First-principles data

Q: What does G0W0 with the Bethe-Salpeter equation (from r2SCAN) give for cubic Cs6CdBr6Cl2 (Fm-3m, No. 225)?
A: The computed optical energy gap from BSE on top of G0W0 is 5.06 eV, the lowest G₀W₀-BSE excitation energy at Q = 0 is 5.10 eV and the computed Eb of the optical-gap exciton is 1.15 eV.

Q: What does G0W0 with the Bethe-Salpeter equation (from r2SCAN) give for C20H18O2N4 (P-1) (remark: estimated for the indirect exciton, with the direct one at 1.96 eV)?
A: The computed optical energy gap from BSE on top of G0W0 is 1.71 eV.

Q: What does G0W0 with the Bethe-Salpeter equation (from r2SCAN) give for Li4Be3O5 (Imm2)?
A: The computed optical energy gap from BSE on top of G0W0 is 8.45 eV, the lowest G₀W₀-BSE excitation energy at Q = 0 is 8.48 eV and the computed Eb of the optical-gap exciton is 0.84 eV.

Task: estimate the G0W0 with the Bethe-Salpeter equation (from r2SCAN) result for monoclinic RbB2F7 (C2, No. 5).
Answer: computed optical energy gap from BSE on top of G0W0 11.51 eV, lowest G₀W₀-BSE excitation energy at Q = 0 11.51 eV and computed Eb of the optical-gap exciton 1.89 eV